Relaxed structures from a DFT study of interstitial H near the interface of amorphous Al2O3 on β-Ga2O3(-201)

They can include metastable forms and reference structures, such as a clean host or a free molecule. Learned potentials proposed many of the starting structures, and made any amorphous part.

A periodic cell (Al48Ga60HO162, charge -1), relaxed in r2SCAN:
271
Lattice="10.5862 0 0 0.3246 10.5813 0 0 0 25.3893" pbc="T T T"
Ga 5.977 8.711 0.062
Al 0.483 9.927 0.059
Ga 3.674 6.679 0.197
Ga 7.851 0.145 0.449
Ga 9.878 2.257 0.365
Ga 1.67 4.263 0.427
O 3.361 4.876 0.829
O 5.442 6.969 0.78
O 7.58 9.094 1.05
O 0.98 2.699 1.106
O 0.364 5.535 1.059
O 4.768 9.96 1.1
O 9.602 0.489 1.23
O 6.205 4.039 1.197
O 8.376 6.153 1.161
O 6.662 1.436 1.299
O 3.861 1.906 1.264
O 2.615 7.698 1.296
O 10.494 8.496 1.337
O 1.852 10.432 1.334
O 8.803 3.386 1.421
Ga 6.447 5.906 2.006
Ga 4.336 3.772 2.077
Ga 2.088 1.615 2.232
Ga 1.038 7.193 2.246
Ga 8.687 8.029 2.169
Ga 3.228 9.284 2.162
Ga 5.075 0.798 2.409
Ga 9.387 4.956 2.448
Ga 7.27 2.913 2.508
Ga 10.849 10.12 2.655
O 4.937 5.322 3.132
O 2.773 3.219 3.185
O 7.124 7.365 3.163
O 3.325 0.384 3.308
O 5.505 2.534 3.348
O 9.894 6.72 3.26
O 7.682 4.648 3.369
O 2.068 6.043 3.436
O 4.288 8.2 3.43
O 1.493 8.839 3.424
O 0.645 1.089 3.509
O 9.257 9.447 3.467
O 6.452 10.269 3.527
O 8.329 1.778 3.624
O 10.52 3.947 3.573
Ga 3.784 6.506 3.952
Ga 5.993 8.543 4.011
Ga 10.018 2.279 4.147
Ga 1.66 4.367 4.07
Ga 7.797 0.108 4.156
Ga 9.758 6.897 5.123
Ga 3.2 0.534 5.154
Ga 5.382 2.662 5.197
Ga 7.571 4.785 5.207
Ga 1.39 8.966 5.257
O 4.897 0.976 5.733
O 9.271 5.227 5.742
O 7.077 3.101 5.763
O 0.851 7.292 5.751
O 3.073 9.45 5.766
O 4.231 3.857 5.947
O 1.5 4.501 5.938
O 6.418 5.977 5.949
O 3.671 6.619 5.866
O 5.87 8.722 5.901
O 7.694 0.273 6
O 2.073 1.73 5.972
O 9.881 2.407 6
O 8.617 8.069 5.952
O 10.801 10.182 5.986
Ga 4.861 5.397 6.943
Ga 4.111 8.364 6.94
Ga 0.512 1.151 6.986
Ga 8.116 2.043 7.01
Ga 2.688 3.267 6.977
Ga 10.3 4.159 6.986
Ga 1.909 6.246 6.954
Ga 7.062 7.504 6.958
Ga 9.241 9.604 6.986
Ga 6.264 10.496 6.973
O 9.327 0.795 8.003
O 6.559 1.457 8.01
O 0.929 2.917 7.995
O 8.743 3.585 8.017
O 3.116 5.04 7.987
O 0.363 5.672 8.011
O 5.287 7.139 7.976
O 2.539 7.792 7.96
O 7.469 9.245 7.991
O 4.729 9.901 7.986
O 1.552 0.08 8.217
O 3.734 2.207 8.21
O 5.902 4.337 8.211
O 8.094 6.44 8.215
O 10.282 8.541 8.217
Ga 3.251 0.52 8.758
Ga 5.417 2.661 8.788
Ga 7.587 4.776 8.8
Ga 9.79 6.865 8.786
Ga 1.394 8.976 8.77
Ga 5.179 7.279 9.841
Ga 9.205 0.935 9.858
Ga 0.797 3.068 9.852
Ga 2.989 5.177 9.855
Ga 7.356 9.391 9.852
O 0.318 1.379 10.4
O 2.5 3.493 10.397
O 4.682 5.611 10.429
O 6.872 7.71 10.413
O 9.05 9.831 10.408
O 5.868 0.021 10.597
O 3.129 0.66 10.618
O 8.045 2.14 10.619
O 5.304 2.797 10.649
O 10.222 4.266 10.617
O 9.679 7.019 10.65
O 4.013 8.467 10.609
O 1.266 9.113 10.627
O 7.48 4.917 10.664
O 1.834 6.368 10.652
Ga 1.364 0.304 11.622
Ga 6.492 1.554 11.643
Ga 4.652 10.012 11.62
Ga 3.542 2.436 11.654
Ga 8.675 3.682 11.652
Ga 5.71 4.553 11.705
Ga 0.268 5.791 11.675
Ga 7.899 6.66 11.697
Ga 2.462 7.9 11.658
Ga 10.095 8.76 11.659
O 1.994 1.836 12.627
O 10.718 10.308 12.619
O 4.738 1.195 12.699
O 6.942 3.32 12.726
O 4.134 3.983 12.653
O 9.132 5.45 12.746
O 6.333 6.097 12.689
O 8.536 8.202 12.655
O 2.883 9.635 12.663
O 7.534 0.468 12.819
O 9.73 2.599 12.812
O 1.309 4.704 12.838
O 0.695 7.563 12.78
O 5.698 8.939 12.815
O 3.471 6.871 12.932
Ga 9.231 0.923 13.342
Ga 0.833 3.027 13.387
Ga 2.976 5.177 13.45
Ga 5.167 7.302 13.45
Ga 7.378 9.378 13.418
Al 2.798 9.763 14.437
Al 4.671 1.235 14.507
Al 6.905 3.402 14.535
Al 9.149 5.537 14.569
Al 0.575 7.671 14.603
O 4.46 10.173 14.919
O 6.301 1.775 14.966
O 8.576 3.916 15.013
O 1.31 0.29 15.135
O 0.198 5.999 15.098
O 9.11 0.997 15.171
O 0.752 2.959 15.214
O 5.677 4.562 15.173
O 2.174 8.266 15.159
O 3.529 2.338 15.334
O 2.891 5.085 15.255
O 8.02 6.716 15.282
O 5.333 7.404 15.29
O 7.279 9.514 15.253
O 9.996 8.782 15.404
Al 6.44 6.105 15.895
Al 1.869 1.754 16.017
Al 7.311 0.721 16.122
Al 4.069 3.927 16.089
Al 9.646 2.777 16.184
Al 5.561 9.083 16.157
Al 10.512 10.389 16.177
Al 1.366 5.163 16.438
Al 8.461 8.311 16.419
O 7.967 2.347 16.936
O 5.645 0.149 17.036
Al 2.347 8.337 16.976
O 0.119 1.413 17.123
O 10.473 4.202 17.18
O 3.957 9.081 17.25
O 8.717 10.252 17.245
O 6.95 5.252 17.34
O 1.503 6.798 17.326
O 6.741 8.072 17.309
O 2.645 4.167 17.406
O 1.058 9.502 17.437
O 2.622 1.065 17.549
O 5.086 3.537 17.613
O 9.307 7.19 17.691
Al 4.116 0.178 17.931
Al 6.958 3.406 18.016
Al 1.093 0.462 18.292
Al 8.221 5.916 18.335
Al 3.797 4.034 18.732
Al 0.334 7.38 18.684
Al 7.753 0.469 18.877
Al 10.195 4.077 18.915
O 6.635 1.912 19.03
O 8.446 4.228 18.953
Al 6.606 8.191 19.094
O 10.678 5.724 19.555
O 2.126 7.874 19.6
O 4.4 0.412 19.677
O 4.215 5.501 19.651
O 7.445 6.721 19.696
O 4.914 8.296 19.687
O 7.587 9.501 19.668
O 0.391 2.835 19.875
O 10.334 8.559 19.893
O 1.14 0.159 19.957
O 9.092 0.617 19.958
O 3.388 2.938 20.002
Al 3.622 7.114 20.093
Al 5.479 1.855 20.463
Al 1.887 3.041 20.826
Al 1.246 9.07 20.841
Al 9.071 9.499 20.848
Al 4.397 9.673 20.782
Al 10.488 1.233 20.934
H 6.658 0.786 21.039
O 5.823 3.601 21.065
Al 5.025 5.221 21.338
Al 0.28 5.799 21.314
Al 7.959 6.407 21.374
O 1.605 4.637 21.683
O 9.207 5.156 21.82
O 4.079 6.829 21.781
O 8.676 7.92 21.843
O 2.898 9.408 21.763
O 10.593 10.178 21.943
O 1.479 1.81 21.976
O 0.903 7.304 21.983
O 6.387 6.187 22.068
O 5.53 9.288 22.06
O 4.957 1.507 22.229
O 9.399 2.127 22.268
Al 6.125 0.138 22.603
O 8.164 10.221 22.555
O 4.249 4.444 22.802
Al 5.474 7.619 22.801
Al 5.47 3.117 22.876
Al 8.829 3.683 22.917
Al 2.597 4.772 23.165
Al 9.273 0.583 23.271
O 7.137 3.659 23.53
Al 8.557 8.466 23.538
Al 3.094 9.404 23.552
Al 1.726 1.713 23.687
Al 0.931 7.384 23.721
O 6.906 7.943 23.961
O 3.002 0.512 24.147
O 2.04 3.406 24.154
O 2.139 6.13 24.227
O 9.82 7.087 24.198
O 4.248 8.135 24.175
O 1.526 8.943 24.272
O 0.233 1.031 24.391
O 9.708 4.161 24.407
O 6.163 10.514 24.444
O 9.468 9.715 24.505
O 5.221 2.479 24.553
O 8.256 1.658 24.712
Al 4.471 0.96 25.128
Al 6.816 2.873 25.192
Al 9.549 5.709 25.251

A periodic cell (Al48Ga60HO162, net moment 1 μB), relaxed in r2SCAN:
271
Lattice="10.5862 0 0 0.3246 10.5813 0 0 0 25.3893" pbc="T T T"
Al 0.45 9.944 0.027
Ga 5.949 8.681 0.142
Ga 3.669 6.658 0.212
Ga 9.869 2.273 0.343
Ga 7.821 0.149 0.428
Ga 1.685 4.237 0.428
O 3.371 4.856 0.821
O 5.43 6.943 0.806
O 7.596 9.078 1.041
O 0.98 2.675 1.081
O 0.392 5.517 1.07
O 4.749 9.949 1.11
O 9.586 0.473 1.179
O 3.87 1.909 1.243
O 6.197 4.017 1.163
O 8.379 6.132 1.165
O 6.639 1.432 1.269
O 2.599 7.691 1.282
O 10.476 8.491 1.307
O 1.839 10.429 1.314
O 8.809 3.384 1.43
Ga 6.447 5.88 2.027
Ga 4.33 3.76 2.088
Ga 2.068 1.601 2.229
Ga 1.031 7.18 2.239
Ga 8.683 8.022 2.188
Ga 3.201 9.271 2.17
Ga 5.06 0.789 2.422
Ga 7.262 2.894 2.485
Ga 9.373 4.944 2.485
Ga 10.835 10.111 2.627
O 4.932 5.302 3.135
O 2.758 3.206 3.167
O 7.115 7.356 3.16
O 3.308 0.381 3.3
O 5.497 2.521 3.337
O 9.889 6.713 3.26
O 7.657 4.637 3.364
O 2.066 6.027 3.427
O 4.279 8.184 3.421
O 1.482 8.829 3.405
O 0.622 1.075 3.487
O 9.254 9.443 3.456
O 6.448 10.25 3.511
O 8.318 1.76 3.603
O 10.517 3.927 3.575
Ga 3.777 6.491 3.957
Ga 5.98 8.529 4.017
Ga 10.002 2.261 4.148
Ga 1.655 4.354 4.071
Ga 7.787 0.095 4.157
Ga 9.751 6.878 5.133
Ga 3.19 0.518 5.156
Ga 5.374 2.643 5.195
Ga 7.556 4.764 5.212
Ga 1.379 8.95 5.247
O 4.892 0.953 5.718
O 9.262 5.203 5.729
O 0.848 7.274 5.74
O 7.072 3.077 5.753
O 3.065 9.428 5.751
O 4.22 3.838 5.939
O 1.492 4.483 5.936
O 6.405 5.96 5.944
O 3.663 6.6 5.865
O 8.605 8.052 5.947
O 5.86 8.704 5.899
O 7.684 0.253 5.998
O 2.059 1.712 5.963
O 9.868 2.385 5.997
O 10.79 10.162 5.979
Ga 4.851 5.377 6.942
Ga 4.098 8.345 6.939
Ga 0.502 1.13 6.984
Ga 8.105 2.021 7.013
Ga 2.678 3.248 6.974
Ga 10.289 4.138 6.986
Ga 1.899 6.227 6.955
Ga 7.052 7.484 6.959
Ga 9.232 9.583 6.985
Ga 6.254 10.476 6.973
O 9.317 0.77 8.002
O 6.547 1.436 8.005
O 0.918 2.895 7.992
O 8.732 3.565 8.014
O 3.107 5.017 7.985
O 0.35 5.653 8.004
O 5.278 7.118 7.974
O 2.528 7.772 7.955
O 7.459 9.222 7.989
O 4.716 9.883 7.978
O 1.541 0.058 8.213
O 3.724 2.185 8.203
O 5.893 4.315 8.207
O 8.085 6.417 8.212
O 10.27 8.516 8.216
Ga 3.24 0.499 8.755
Ga 5.405 2.639 8.785
Ga 7.577 4.754 8.801
Ga 9.778 6.841 8.79
Ga 1.382 8.954 8.767
Ga 5.175 7.244 9.84
Ga 9.197 0.902 9.858
Ga 0.79 3.037 9.851
Ga 2.982 5.143 9.853
Ga 7.351 9.353 9.851
O 0.309 1.349 10.404
O 2.493 3.46 10.4
O 4.674 5.577 10.43
O 6.865 7.674 10.42
O 9.041 9.799 10.412
O 3.125 0.63 10.615
O 8.039 2.106 10.623
O 5.297 2.764 10.647
O 10.214 4.232 10.622
O 4.006 8.432 10.603
O 1.256 9.082 10.626
O 6.189 10.564 10.601
O 7.472 4.885 10.668
O 1.826 6.331 10.65
O 9.666 6.981 10.656
Ga 1.356 0.269 11.617
Ga 6.484 1.519 11.637
Ga 2.458 7.862 11.648
Ga 4.645 9.974 11.612
Ga 3.536 2.399 11.652
Ga 8.668 3.648 11.652
Ga 5.702 4.519 11.701
Ga 0.26 5.756 11.677
Ga 7.892 6.621 11.707
Ga 10.086 8.726 11.659
O 1.992 1.794 12.632
O 10.711 10.275 12.627
O 4.737 1.161 12.704
O 6.931 3.285 12.727
O 4.133 3.943 12.659
O 6.327 6.055 12.703
O 8.53 8.164 12.663
O 2.88 9.602 12.651
O 7.521 0.439 12.829
O 9.715 2.571 12.826
O 1.301 4.668 12.841
O 9.118 5.402 12.769
O 0.686 7.523 12.771
O 5.682 8.901 12.821
O 3.464 6.835 12.934
Ga 9.22 0.892 13.342
Ga 0.827 2.988 13.381
Ga 2.97 5.139 13.443
Ga 7.366 9.344 13.405
Ga 5.161 7.261 13.457
Al 2.798 9.728 14.417
Al 4.672 1.2 14.507
Al 6.884 3.368 14.524
Al 9.14 5.475 14.595
Al 0.565 7.626 14.584
O 4.456 10.141 14.927
O 6.3 1.747 14.994
O 1.301 0.227 15.146
O 8.541 3.852 15.071
O 0.193 5.957 15.102
O 2.172 8.226 15.126
O 9.087 0.97 15.182
O 0.744 2.89 15.207
O 5.668 4.516 15.201
O 2.885 5.028 15.25
O 7.265 9.484 15.245
O 8.02 6.663 15.317
O 5.338 7.362 15.304
O 3.531 2.29 15.354
O 9.993 8.736 15.394
Al 6.436 6.055 15.914
Al 1.861 1.698 16.009
Al 7.31 0.655 16.103
Al 4.066 3.881 16.095
Al 9.643 2.707 16.2
Al 5.569 9.045 16.152
Al 10.502 10.336 16.17
Al 1.367 5.128 16.422
Al 8.469 8.278 16.43
Al 2.357 8.305 16.922
O 5.651 0.118 17.061
O 0.109 1.347 17.121
O 7.976 2.225 17.085
O 10.479 4.141 17.151
O 3.956 9.04 17.24
O 8.729 10.178 17.226
O 1.545 6.768 17.3
O 6.752 8.075 17.328
O 2.647 4.151 17.415
O 6.935 5.229 17.385
O 2.603 1.015 17.55
O 1.042 9.423 17.454
O 5.089 3.512 17.665
O 9.332 7.162 17.713
Al 4.098 0.131 17.918
Al 6.973 3.399 18.092
Al 1.079 0.401 18.288
Al 8.193 5.942 18.372
Al 0.39 7.357 18.644
Al 3.8 4.119 18.721
Al 7.778 0.549 18.794
Al 10.239 4.068 18.886
O 8.485 4.259 18.983
Al 6.592 8.28 19.101
O 6.609 1.918 19.174
O 0.283 5.65 19.48
O 2.062 7.878 19.634
O 4.352 0.446 19.667
O 4.174 5.568 19.651
O 7.407 6.806 19.698
O 4.885 8.359 19.7
O 7.512 9.647 19.698
O 0.457 2.82 19.838
O 9.119 0.675 19.89
O 10.244 8.538 19.924
O 1.124 0.11 19.956
O 3.467 2.948 20.002
Al 3.592 7.172 20.113
Al 5.191 2.073 20.281
H 9.717 7.327 20.472
Al 1.913 3.082 20.82
Al 4.399 9.72 20.806
Al 10.518 1.264 20.899
Al 1.216 9.072 20.898
Al 8.972 9.68 20.912
O 5.806 3.719 20.972
Al 5.057 5.315 21.333
Al 0.269 5.848 21.253
Al 8.047 6.536 21.356
O 1.625 4.667 21.672
O 4.102 6.87 21.793
O 2.9 9.42 21.779
O 1.566 1.81 21.942
O 9.229 5.205 21.866
O 10.56 10.228 21.922
O 5.337 1.483 21.983
O 0.908 7.346 22
O 8.541 8.134 21.973
O 6.444 6.258 22.056
O 5.537 9.322 22.091
O 9.501 2.21 22.242
O 7.78 0.066 22.314
Al 6.123 0.094 22.758
Al 5.583 3.144 22.766
O 4.283 4.431 22.763
Al 5.498 7.638 22.824
Al 8.878 3.728 22.904
Al 9.24 0.664 23.228
Al 2.63 4.762 23.153
O 7.176 3.693 23.498
Al 3.093 9.398 23.57
Al 1.727 1.714 23.668
Al 0.962 7.364 23.736
Al 8.594 8.278 23.727
O 6.89 7.944 24.033
O 3.039 0.522 24.107
O 2.057 3.4 24.14
O 2.172 6.123 24.216
O 9.846 7.027 24.238
O 4.254 8.143 24.192
O 1.507 8.947 24.266
O 0.227 1.022 24.357
O 5.25 2.418 24.413
O 9.738 4.118 24.434
O 9.384 9.734 24.405
O 6.18 10.498 24.511
O 8.249 1.676 24.69
Al 4.471 0.971 25.15
Al 6.801 2.879 25.148
Al 9.571 5.643 25.303

A periodic cell (Al48Ga60HO162, net moment 1 μB), relaxed in r2SCAN:
271
Lattice="10.5862 0 0 0.3246 10.5813 0 0 0 25.3893" pbc="T T T"
Ga 5.957 8.689 0.125
Al 0.45 9.914 0.052
Ga 3.674 6.66 0.234
Ga 7.795 0.165 0.419
Ga 9.858 2.24 0.367
Ga 1.693 4.228 0.465
O 3.382 4.856 0.798
O 5.444 6.95 0.768
O 0.979 2.65 1.046
O 7.61 9.079 1.003
O 9.579 0.466 1.149
O 0.415 5.52 1.063
O 4.757 9.972 1.078
O 6.647 1.464 1.242
O 3.872 1.917 1.236
O 6.189 4.038 1.171
O 8.395 6.151 1.154
O 2.596 7.713 1.262
O 10.487 8.499 1.289
O 1.833 10.438 1.295
O 8.78 3.406 1.356
Ga 6.442 5.897 2.03
Ga 4.335 3.775 2.097
Ga 2.072 1.608 2.234
Ga 8.683 8.034 2.187
Ga 3.206 9.283 2.169
Ga 1.042 7.198 2.257
Ga 5.051 0.806 2.433
Ga 7.261 2.915 2.498
Ga 9.37 4.963 2.485
Ga 10.837 10.123 2.64
O 2.743 3.229 3.133
O 4.929 5.323 3.123
O 7.113 7.373 3.137
O 3.306 0.387 3.292
O 5.498 2.53 3.334
O 9.897 6.729 3.251
O 7.665 4.646 3.356
O 2.078 6.038 3.416
O 4.288 8.193 3.399
O 1.488 8.842 3.4
O 9.249 9.46 3.433
O 0.619 1.091 3.469
O 10.522 3.927 3.537
O 6.458 10.258 3.483
O 8.334 1.767 3.571
Ga 3.784 6.506 3.976
Ga 5.983 8.542 4.023
Ga 1.654 4.371 4.077
Ga 7.788 0.111 4.161
Ga 10.008 2.275 4.162
Ga 9.759 6.889 5.137
Ga 3.197 0.525 5.163
Ga 5.381 2.653 5.205
Ga 7.565 4.775 5.218
Ga 1.387 8.958 5.253
O 4.905 0.956 5.709
O 7.087 3.08 5.742
O 9.278 5.206 5.718
O 0.861 7.279 5.735
O 3.077 9.431 5.745
O 4.224 3.851 5.934
O 1.493 4.494 5.937
O 6.411 5.972 5.938
O 3.67 6.615 5.874
O 8.611 8.066 5.941
O 5.866 8.719 5.901
O 7.692 0.268 5.996
O 2.062 1.725 5.956
O 9.874 2.397 6.002
O 10.796 10.176 5.971
Ga 4.859 5.388 6.945
Ga 0.51 1.139 6.987
Ga 8.112 2.033 7.022
Ga 2.685 3.258 6.974
Ga 10.296 4.15 6.996
Ga 1.906 6.239 6.966
Ga 7.06 7.495 6.958
Ga 4.105 8.357 6.952
Ga 9.241 9.594 6.986
Ga 6.261 10.487 6.981
O 9.327 0.779 8.006
O 6.554 1.448 8.011
O 0.928 2.903 7.997
O 8.739 3.576 8.02
O 3.115 5.024 7.989
O 0.358 5.664 8.012
O 5.29 7.127 7.978
O 2.536 7.783 7.965
O 7.47 9.233 7.992
O 4.724 9.895 7.987
O 1.548 0.071 8.22
O 3.729 2.197 8.208
O 5.9 4.326 8.211
O 8.092 6.43 8.216
O 10.277 8.53 8.223
Ga 3.247 0.512 8.764
Ga 5.411 2.652 8.791
Ga 7.584 4.767 8.807
Ga 9.786 6.853 8.796
Ga 1.39 8.965 8.775
Ga 5.19 7.25 9.842
Ga 9.213 0.908 9.86
Ga 0.806 3.043 9.854
Ga 2.997 5.15 9.855
Ga 7.366 9.36 9.852
O 0.32 1.36 10.425
O 2.505 3.469 10.42
O 4.687 5.587 10.447
O 6.877 7.685 10.439
O 9.053 9.809 10.432
O 3.136 0.641 10.631
O 8.058 2.11 10.641
O 10.233 4.237 10.639
O 4.022 8.438 10.617
O 1.269 9.092 10.64
O 6.206 10.569 10.616
O 5.31 2.774 10.66
O 7.485 4.894 10.68
O 1.843 6.336 10.664
O 9.679 6.987 10.668
Ga 1.371 0.277 11.629
Ga 6.498 1.526 11.636
Ga 4.658 9.98 11.613
Ga 3.55 2.408 11.663
Ga 8.684 3.656 11.653
Ga 5.716 4.527 11.708
Ga 0.277 5.762 11.679
Ga 7.909 6.626 11.714
Ga 2.474 7.868 11.651
Ga 10.103 8.733 11.665
O 10.728 10.28 12.648
O 4.756 1.17 12.716
O 2.009 1.799 12.659
O 6.948 3.295 12.741
O 4.151 3.948 12.683
O 6.347 6.058 12.725
O 8.551 8.166 12.68
O 2.898 9.608 12.665
O 9.134 5.405 12.787
O 0.704 7.528 12.779
O 5.689 8.916 12.843
O 7.529 0.457 12.852
O 9.723 2.591 12.854
O 1.312 4.684 12.865
O 3.475 6.847 12.953
Ga 9.235 0.904 13.338
Ga 0.841 3.001 13.384
Ga 7.382 9.351 13.394
Ga 2.987 5.149 13.45
Ga 5.176 7.267 13.456
Al 2.82 9.727 14.426
Al 4.696 1.21 14.508
Al 6.902 3.376 14.527
Al 9.159 5.475 14.602
Al 0.585 7.628 14.579
O 6.321 1.76 15.021
O 4.474 10.156 14.954
O 8.552 3.856 15.115
O 0.208 5.965 15.123
O 2.193 8.222 15.14
O 1.322 0.229 15.156
O 9.106 0.991 15.189
O 0.763 2.907 15.224
O 5.686 4.521 15.221
O 7.289 9.488 15.245
O 2.902 5.045 15.267
O 8.038 6.664 15.326
O 5.354 7.368 15.312
O 3.555 2.307 15.352
O 10.014 8.744 15.382
Al 6.451 6.063 15.915
Al 1.895 1.711 15.987
Al 7.339 0.645 16.09
Al 4.085 3.894 16.091
Al 5.591 9.047 16.148
Al 9.674 2.707 16.213
Al 10.52 10.34 16.154
Al 1.382 5.145 16.431
Al 8.488 8.285 16.401
Al 2.383 8.281 16.929
O 5.693 0.115 17.079
O 0.14 1.346 17.129
O 8.009 2.194 17.148
O 10.498 4.162 17.183
O 8.774 10.183 17.216
O 1.544 6.767 17.343
O 6.78 8.082 17.323
O 3.977 9.038 17.256
O 2.666 4.159 17.431
O 6.943 5.246 17.403
O 1.065 9.405 17.446
O 2.65 1.024 17.526
O 5.112 3.5 17.677
O 9.339 7.195 17.694
Al 4.135 0.134 17.91
Al 6.988 3.413 18.1
Al 1.142 0.378 18.232
Al 8.223 5.962 18.357
Al 3.826 4.115 18.721
Al 0.352 7.448 18.654
Al 7.843 0.614 18.75
Al 10.237 4.12 18.908
O 8.483 4.273 19
Al 6.66 8.329 19.082
O 6.651 1.949 19.219
O 10.72 5.764 19.548
O 4.21 5.565 19.648
O 2.122 7.885 19.634
O 4.382 0.465 19.664
O 7.503 6.86 19.701
O 4.952 8.37 19.693
O 7.59 9.693 19.666
O 0.486 2.877 19.848
O 1.234 0.12 19.908
O 9.167 0.776 19.894
O 10.316 8.61 19.917
O 3.489 2.965 20.03
Al 3.652 7.184 20.083
Al 5.218 2.083 20.293
Al 0.09 1.204 20.797
Al 1.937 3.128 20.831
Al 9.061 9.648 20.843
Al 4.429 9.729 20.79
Al 1.263 9.047 20.855
O 5.834 3.732 21.005
Al 5.044 5.315 21.34
Al 0.33 5.879 21.29
Al 7.979 6.586 21.372
H 8.581 2.106 21.463
O 1.647 4.703 21.68
O 9.223 5.329 21.827
O 4.104 6.886 21.777
O 2.927 9.449 21.768
O 1.487 1.869 21.949
O 8.637 8.111 21.932
O 10.606 10.314 21.897
O 5.373 1.497 21.992
O 0.901 7.385 21.997
O 9.267 2.337 22.124
O 6.42 6.269 22.062
O 5.578 9.335 22.062
O 7.822 0.08 22.267
Al 6.162 0.096 22.745
Al 5.572 3.157 22.796
O 4.272 4.436 22.759
Al 5.481 7.668 22.823
Al 8.798 3.936 22.943
Al 2.639 4.793 23.185
Al 9.252 0.609 23.25
O 7.144 3.771 23.535
Al 3.104 9.435 23.563
Al 1.728 1.743 23.685
Al 0.983 7.399 23.74
Al 8.62 8.269 23.702
O 6.912 7.965 23.988
O 3.046 0.562 24.088
O 2.052 3.427 24.138
O 2.199 6.174 24.199
O 9.873 7.045 24.23
O 4.274 8.195 24.169
O 1.516 8.989 24.245
O 0.189 1.081 24.295
O 5.263 2.429 24.423
O 9.761 4.201 24.368
O 9.414 9.717 24.374
O 6.209 10.513 24.492
O 8.252 1.672 24.639
Al 4.486 0.974 25.16
Al 6.806 2.896 25.189
Al 9.604 5.677 25.317
